Calculations on Cs9AlO4 (space group I4/mcm) with r2SCAN+rVV10 yield a mean Bader charge (Cs) of 0.43 e, a mean Bader charge (Al) of 2.52 e and a mean Bader charge (O) of -1.60 e.